- chalcopyrite ZnSnP$_{2}$ [I$\bar{4}$2d, no. 122]: r2SCAN G 44 GPa, tensile modulus 109 GPa
- GdBi$_{23}$TeSe$_{29}$S$_{6}$ [Cm, no. 8]: r2SCAN+rVV10 (remark: the magnetic order is undecided) largest atom-resolved magnetic moment 6.98 Bohr magnetons, spontaneous magnetization 0.05 T, lowest energy among non-FM spin configurations, referenced to FM 0.0 meV per magnetic atom
- CrSiTeO$_{8}$ [P2$_{1}$/c, no. 14]: r2SCAN+rVV10 volume 13.9 Å^3/atom
- Zr$_{24}$Sn$_{7}$PoO$_{64}$ [P$\bar{4}$3m, no. 215]: r2SCAN crystal density 6.51 g/cc, energy above the convex hull of competing phases 56 meV per atom, atomization energy per atom 6.75 eV per atom
- SnSe$_{4}$ [I$\bar{4}$2d, no. 122]: r2SCAN+rVV10 net magnetization 0.00 μB per atom
- CoAlGeO5 [P-1]: r2SCAN theoretical band gap 1.56 eV
- SrTaO$_{3}$ [Pnma, no. 62]: r2SCAN G 75 GPa, tensile modulus 198 GPa
- Li$_{2}$CoNiAl$_{4}$ [P4/mmm, no. 123]: PBEsol net magnetization 0.00 μB per atom
- Cu$_{2}$Ga$_{4}$O$_{7}$ [C2/m, no. 12], (5 1 1) slab: r2SCAN+U surface energy 1.08 J/m^2
- NiSc7S6 [R-3]: r2SCAN G 64 GPa, tensile modulus 156 GPa
- InOCl [Pmmn, no. 59]: HSE06 theoretical band gap 3.81 eV
- Fe$_{3}$Ni$_{4}$Al [I4/mmm, no. 139], hydrogen in an interstitial position (H$_{\mathrm{i}}$): r2SCAN binding energy (BE) of one additional H atom -0.17 eV, V(host + one H atom) − V(host) 1.5 Å3, net spin moment change of the simulation cell after inserting one hydrogen atom -0.74 Bohr magnetons, loss of net moment upon insertion of a single hydrogen atom 0.74 Bohr magnetons
- KMnS$_{2}$ [I$\bar{4}$2d, no. 122]: r2SCAN largest atom-resolved magnetic moment 3.39 Bohr magnetons, spontaneous magnetization 0.00 T, lowest energy among non-FM spin configurations, referenced to FM -22 meV per magnetic atom
- Sc$_{6}$WO$_{12}$ [R$\bar{3}$, no. 148], (0001) slab: band alignment in G0W0 (on r2SCAN's bands) G₀W₀ ionisation potential (IP) 8.08 eV
- Hf$_{2}$ZrAlN [Cmcm, no. 63], (1 5 0) slab: r2SCAN surface energy 2.15 J/m^2
- LaSi$_{2}$ [P6/mmm, no. 191]: r2SCAN+rVV10 bulk elastic modulus 85 GPa
- BaPbS$_{2}$ [Amm2, no. 38]: derived from a search for surface states (r2SCAN+rVV10) semilocal E$_{g}$(surface)/E$_{g}$(bulk) 98 %
- W3Te2Se4 [P3m1]: G0W0@r2SCAN (with r2SCAN's spin-orbit coupling added) theoretical minimum direct band gap (G0W0+SOC) 0.78 eV, theoretical G0W0+SOC direct–fundamental gap difference 0.19 eV
- B$_{2}$AsP [I$\bar{4}$2d, no. 122], anion: P: r2SCAN+rVV10 reaction energy for hydrolysis to PH$_{3}$ -0.91 eV per H₂O
- Rb$_{2}$KRh$_{2}$I$_{9}$ [P$\bar{3}$m1, no. 164]: HSE06 theoretical minimum direct band gap 1.72 eV, theoretical band gap including spin-orbit coupling 1.45 eV
- ScInAl2O6 [P-3m1]: r2SCAN net magnetization 0.00 μB per atom
- Co$_{8}$Pt$_{16}$BP$_{3}$ [P4/mmm, no. 123]: r2SCAN G 82 GPa, tensile modulus 218 GPa
- Cd$_{3}$GeTe$_{4}$ [P$\bar{4}$3m, no. 215], hydrogen in an interstitial position (H$_{\mathrm{i}}$): the study of a defect (r2SCAN, against HSE06's band edges, with one trapped carrier's self-interaction removed) defect formation enthalpy at mid-gap E$_{F}$ under the growth conditions most favourable to the defect 0.94 eV
- Y$_{2}$RuAl [Fm$\bar{3}$m, no. 225], (3 1 0) slab: r2SCAN surface energy 1.29 J/m^2